{"formula": "Li2Mg2In", "sg": "R-3m", "xc": "PBE", "formation enthalpy [eV/atom]": -0.18}
{"formula": "CsGeIO6", "sg": "P312", "xc": "G0W0 from r²SCAN (with r²SCAN's spin-orbit coupling added)", "calculated direct QP gap (G₀W₀+SOC) [eV]": 5.76, "lowest direct bandgap relative to the fundamental bandgap (one-shot GW with spin-orbit interaction) [eV]": 0.13}
{"formula": "NaTaO3", "sg": "R-3", "xc": "HSE06", "calculated Eg (direct) [eV]": 6.40, "calculated band gap in the presence of spin-orbit coupling [eV]": 6.34, "experimental value": "NaTaO3 (orthorhombic perovskite, Pnma): band gap 4.0 eV; NaTaO3 (phase not stated): band gap 4.0 eV (powder, NiO-loaded photocatalyst)"}
{"formula": "PaGa3", "sg": "Pm-3m", "xc": "PBEsol", "logarithmic average phonon frequency ω_log [meV]": 13.5, "λ⟨ω²⟩ [meV²]": 81}